With revPBE, we obtain for LaAlSi2O7 (C2) (remark: doubtful: it includes the strain energy of another functional's geometry) an E_f of -2.8 eV per atom.

Calculations on Cs4FeO5Sb (Cm) with r2SCAN yield a magnetization M of 0.5 μB per atom.

With PET-OMAD-S+D3(BJ) (machine-learned potential), we obtain for Al2TeSe (R3m) a cell volume per atom of 26 Å³ per atom.

Calculations on AlO3Y (P3m1) with r2SCAN yield a harmonic mean of the directional hole effective masses of 1.373 m₀.

With PBE+D3(BJ), we obtain for HfTaSe4 (P2/m) (-2.4% biaxial strain in the (100) plane) a DOS near E_F (about ±0.2 eV) of 0.355 states/eV per atom, an E_strain of 12.80 meV atom⁻¹ and an avg. in-plane stress (+ = tension) of -3.908 GPa.

Calculations on As2Ga3P (I-4m2) with r2SCAN yield a Hill shear modulus of 50.89 GPa, a modulus of elasticity (Hill average) of 125.2 GPa, an elastic stiffness c11 of 154.0 GPa, an elastic stiffness c12 of 24.66 GPa and an elastic stiffness c13 of 53.33 GPa.

Calculations on GeO4Zr (I-4m2) with PBEsol yield an electron band mass of 0.60 m₀.

Calculations on C3GePb4 (P-4m2) with rSCAN yield a calculated E_gap of 0.0 eV.